First-principles data

When CoAg7 (space group I4/mmm) is calculated with vdW-DF2, the magnetization M is 0.00 Bohr magnetons per atom.
We ran vdW-DF2 on CoCr13Ir2 (space group P4/mmm) (remark: doubtful) and found that its magnetization M is 0.36 Bohr magnetons per atom.
When Y2AuZn3 (space group P4mm) is calculated with HSE12, the D(E) averaged from about 0.2 eV below to about 0.2 eV above E_F is 0.396 states/eV per atom.
When moly disulfide (space group P-6m2) is calculated with GFN1-xTB (tight binding) (remark: doubtful: it relaxed to a cell whose proportions differ from the given one's by over 8%), the calculated direct band gap is 1.397 eV.
We ran PET-OMat-S+D3(BJ) (machine-learned potential) on As2CaMgRb2 (space group P-4m2) and found that its elastic constant C44 is 9.63 GPa, its Poisson's ratio (Voigt–Reuss–Hill average) is 0.254, its speed of sound (longitudinal, polycrystalline) is 3.633 km s⁻¹, its speed of sound (shear waves, polycrystal) is 2.086 km s⁻¹ and its Debye characteristic temperature from elastic data is 220.3 K.
When CdMg4S3Te2 (space group Imm2) is calculated with PET-OMAD-S (machine-learned potential), the formation energy per atom is -1.02 eV per atom.
When SrMgNi2Si2 (space group P-3m1) is calculated with TPSS, the D(E) averaged from about 0.2 eV below to about 0.2 eV above E_F is 0.455 states/eV per atom.
When CaCo3Ge3O12Si (space group R-3) is calculated with PET-OMat-S (machine-learned potential), the cell volume per atom is 9.6 Å³/atom.
When corundum-type divanadium trioxide is calculated with HSE03, the magnetization M is 0.80 Bohr magnetons per atom.
When silicon(IV) oxide (space group I41/amd) ([100] axis strained uniaxially by -1%) is calculated with r²SCAN, the minimum optical phonon frequency ω_min at the Γ point (imaginary modes negative) is -42.47 cm^-1, the average high-frequency dielectric constant is 1.820 and the directionally averaged long-wavelength refractive index is 1.349. As measured, unstrained SiO2 (amorphous, fused quartz) has a refractive index of 1.46 (visible). As measured, unstrained SiO2 (α-quartz, P3121) has an electronic permittivity of 2.4.
When Cd5SnS5Te (space group P3m1) (on the lattice of Pb5SnS5Te) is calculated with BEEF-vdW, the calculated band gap is 0.60 eV.
We ran SevenNet-l3i5 (machine-learned potential) on Co4GaMn3 (space group P4/mmm) and found that its compression modulus is 87 GPa.